First-principles data

With DD-PBE0, we obtain for O vacancy in amorphous In–Ti–O with a cation ratio In:Ti of 5:1 (averaged across sites) (remark: a learned potential made the glass; leaves out levels buried in the valence band, so may be too shallow; some of its traps are shallow in r2SCAN, and may ionise in a larger cell) a position of the filled Kohn-Sham defect state relative to the CBM, q = 0 of -1.73 eV.
With DD-PBE0, we obtain for an O vacancy holding one H in amorphous In-W oxide (In:W = 5:1) (mean over sites) (remark: a learned potential made the glass; not checked against measurements; leaves out levels buried in the valence band, so may be too shallow; some of its traps are shallow in r2SCAN, and may ionise in a larger cell) a position of the filled Kohn-Sham defect state relative to the CBM, q = -1 of -1.92 eV.
With HISS, we obtain for an O vacancy in amorphous Sn-Zn oxide (Sn:Zn = 1:2) (mean over sites) (remark: a learned potential made the glass; leaves out levels buried in the valence band, so may be too shallow; some of its traps are shallow in r2SCAN, and may ionise in a larger cell) a position of the filled Kohn-Sham defect state relative to the CBM, q = 0 of -1.89 eV.
With HISS, we obtain for an O vacancy filled by one H in amorphous In-Al-Zn oxide, In:Al:Zn atomic ratio 3:1:2 (averaged across sites) (remark: a learned potential made the glass; not checked against measurements; leaves out levels buried in the valence band, so may be too shallow; some of its traps are shallow in r2SCAN, and may ionise in a larger cell) a position of the filled Kohn-Sham defect state relative to the CBM, q = -1 of -1.27 eV.
With DD-PBE0, we obtain for interstitial H in non-crystalline Sn-Zn oxide of metal ratio Sn:Zn = 1:1 (averaged across sites) (remark: a learned potential made the glass; not checked against measurements; leaves out levels buried in the valence band, so may be too shallow; some of its traps are shallow in r2SCAN, and may ionise in a larger cell) a filled Kohn-Sham defect level relative to the conduction band minimum, charge -1, as a hydroxyl beside two trapped electrons of -1.68 eV.
With HSE06 (relaxed in HSE06), we obtain for H interstitial in amorphous In-Sn-Zn-O (In:Sn:Zn = 1:1:1) (averaged across sites) (remark: a learned potential made the glass; not checked against measurements; leaves out levels buried in the valence band, so may be too shallow; some of its traps are shallow in r2SCAN, and may ionise in a larger cell) a filled Kohn-Sham defect level relative to the conduction band minimum, charge -1, as a hydroxyl beside two trapped electrons of -0.83 eV.
With DD-PBE0, we obtain for an O vacancy filled by one H in amorphous In-Hf-Zn oxide, In:Hf:Zn atomic ratio 3:1:2 (averaged across sites) (remark: a learned potential made the glass; not checked against measurements; leaves out levels buried in the valence band, so may be too shallow; some of its traps are shallow in r2SCAN, and may ionise in a larger cell) a position of the filled Kohn-Sham defect state relative to the CBM, q = -1 of -1.90 eV.
With HISS, we obtain for the H_i defect in amorphous In-Ga-Sn-Zn oxide (In:Ga:Sn:Zn = 2:1:1:2) (averaged across sites) (remark: a learned potential made the glass; not checked against measurements; leaves out levels buried in the valence band, so may be too shallow; some of its traps are shallow in r2SCAN, and may ionise in a larger cell) a filled Kohn-Sham defect level relative to the conduction band minimum, charge -1, as a hydroxyl beside two trapped electrons of -1.20 eV.